AlTi in P4/mmm, L10 structure, in shear on (111) along [11-2], other stresses relaxed; DFT (r2SCAN) (remark: run without spin, though a magnetic state lies lower at the highest stress); strain normal to the shear plane at 1.4% shear strain: 0.1 %; strain normal to the shear plane at 3.5% shear strain: 0.2 %; strain normal to the shear plane at 7% shear strain: 0.4 %; strain normal to the shear plane at 10.5% shear strain: 0.6 %
TiBaO$_3$ in P4mm, tetragonal perovskite structure, in shear on (011) along [100], other stresses relaxed; DFT (r2SCAN) (remark: in r2SCAN the structure is unstable, or nearly so, even before it's strained); strain normal to the shear plane at 14% shear strain: 3.5 %; strain normal to the shear plane at 15.8% shear strain: 5.3 %; strain normal to the shear plane at 17.5% shear strain: 7.3 %; strain normal to the shear plane at 21% shear strain: 11.8 %